Computed values

Q: What does r²SCAN molecular dynamics give for the recoil ejection of H2O from the surface of reconstructed a-SiO2 surface with free OH groups, further modified with 2.8 HCl per nm² (centre-of-mass kick of 1.018 eV on H2O away from the surface along its normal, not covalently bonded, O lying 0.83 Å below the highest atom, 1.45 nm² cell, 0 K, single run) (remark: may be off, as the trajectory didn't conserve energy well; a learned potential made the glass)?
A: The restoring force on H2O at 16.3 fs is 0.16 eV/Å, the restoring force on H2O at 32.8 fs is 0.12 eV/Å, the restoring force on H2O at 49.3 fs is 0.22 eV/Å, the restoring force on H2O at 68.8 fs is 0.18 eV/Å, the restoring force on H2O at 88.3 fs is 0.20 eV/Å and the restoring force on H2O at 109.3 fs is 0.23 eV/Å.